Calculated properties

Within hybrid DFT (HSE06), Li4PbCrO6 (C2, no. 5) is found to have a calculated smallest direct gap of 2.74 eV and a calculated band gap in the presence of spin-orbit coupling of 2.70 eV. SrPdAuGe2 (I-4m2, no. 119) was studied in DFT (r2SCAN), where its bulk modulus B equals 84 GPa. Within r2SCAN+U, Na4FeO3 (Cc, no. 9) is found to have a bulk modulus B of 51 GPa. Within r2SCAN+rVV10, SrLa2SnN (P4/mmm, no. 123) is found to have a ⟨ε_2^inter⟩ (800–2500 nm) of 11. Within DFT (r2SCAN), SrAg3Rh4O12 (Im-3) is found to have an avg. Bader charge (Ag) of 1.18 e, an avg. Bader charge (Sr) of 1.64 e, an avg. Bader charge (Rh) of 1.54 e and an avg. Bader charge (O) of -0.95 e. RbFeS2 (C2/c, no. 15) was studied in DFT (r2SCAN), where its average iron spin moment with its induced spin polarisation included equals 4.12 Bohr magnetons. Within DFT (r2SCAN), Li3TcH7 (P1, no. 1) is found to have a d_NN(Tc–H) of 1.68 Å and a d_NN(Li–H) of 1.87 Å. Within DFT (r2SCAN), ordered Ba0.5Sr0.5Sn (Pmc21, no. 26) is found to have a DOS at E_F of 0.34 per eV per atom. SrMnAs2 (P4/nmm, no. 129) was studied in DFT (r2SCAN), where its Mn 3d PDOS per atom integrated over occupied states equals 5.6, its centroid of the occupied Mn 3d PDOS (E_F = 0) equals -3.50 eV, its As 4s PDOS per atom integrated over occupied states equals 1.8, its centroid of the occupied As 4s PDOS (E_F = 0) equals -10.77 eV, its As 4p PDOS per atom integrated over occupied states equals 4.1 and its centroid of the occupied As 4p PDOS (E_F = 0) equals -2.75 eV. Within DFT (r2SCAN), LaAgTiO4 (P4/nmm, no. 129) is found to have an average electron effective mass of 0.81 m_0. Within DFT (r2SCAN), Pd6Ag5Au (Cmmm) is found to have an E_form of -0.1 eV/atom. Within r2SCAN+rVV10, Cs2TiI4Cl2 (C2/m, no. 12) is found to have an energy offset between the first and second valence bands of 0.04 eV. LiTlCdSe3 (Cm) was studied in r2SCAN+rVV10, where its d_NN(Li–Se) equals 2.48 Å, its d_NN(Cd–Se) equals 2.61 Å and its d_NN(Tl–Se) equals 2.61 Å. LaAu2Zn4 (P42/mnm, no. 136) was studied in DFT (r2SCAN), where its DOS at E_F equals 0.29 per eV per atom. Sc6CoRh2 (Fmmm, no. 69) was studied in DFT (r2SCAN), where its local magnetic moment on Co equals 1.51 Bohr magnetons and its local magnetic moment on Rh equals 0.32 Bohr magnetons. CaIrSi3 (I4mm, no. 107) was studied in DFT (r2SCAN), where its imaginary dielectric function ε_2 (interband only) at 0.5 eV equals 63, its imaginary dielectric function ε_2 (interband only) at 0.75 eV equals 56, its imaginary dielectric function ε_2 (interband only) at 1 eV equals 36, its imaginary dielectric function ε_2 (interband only) at 1.25 eV equals 30, its imaginary dielectric function ε_2 (interband only) at 1.5 eV equals 35 and its imaginary dielectric function ε_2 (interband only) at 2 eV equals 18. Within r2SCAN+rVV10, Ag2SnSe2 (C2/c, no. 15) is found to have an Ag 4d contribution to N(E_F) in states per eV per Ag atom of 0.003, a Sn 5s contribution to N(E_F) in states per eV per Sn atom of 0.017, a Sn 5p contribution to N(E_F) in states per eV per Sn atom of 0.025 and a Se 4p contribution to N(E_F) in states per eV per Se atom of 0.025. Within DFT (r2SCAN), Sr3In2Al2 (Immm, no. 71) is found to have an avg. Bader charge (Sr) of 1.34 e, an avg. Bader charge (In) of -1.69 e and an avg. Bader charge (Al) of -0.32 e. Cs2TeSe4 (C2/m) was studied in r2SCAN+rVV10, where its m_e* at 18° from the (100) plane normal equals 0.30 m_0, its effective mass m_n* for electrons 18° away from the c axis equals 0.65 m_0 and its m_e* along b equals 1.7 m_0. CaRhZnGe2 (I-4m2, no. 119) was studied in DFT (r2SCAN), where its bare Drude plasma energy equals 4.65 eV, its lowest bare plasma energy over all polarisations equals 4.50 eV, its lowest plasmon frequency equals 14.87 eV, its percentage of solar radiation absorbed by an opaque slab equals 44 %, its light transmittance τ_v of a 10 nm layer equals 38 % and its width of the photon-energy range with hyperbolic dispersion equals 0.00 eV. Lu2Au2In (P4/mbm, no. 127) was studied in DFT (r2SCAN), where its bulk resistivity times mean free path along the axis where the product is largest equals 28.4 ×10⁻¹⁶ Ω m². Within r2SCAN+rVV10, KZnInBr4 (P21/m, no. 11) is found to have a d_NN(Zn–Br) of 2.38 Å, a d_NN(K–Br) of 3.24 Å and a d_NN(In–Br) of 3.27 Å. AgP4N7 (Pmn21, no. 31) was studied in DFT (r2SCAN), where its hull distance equals 36 meV/atom, its cohesive energy equals 4.50 eV/atom and its density equals 3.99 g/cm^3. Within DFT (r2SCAN), LaPdGeP (P4/nmm, no. 129) is found to have an E_form of -1.1 eV/atom.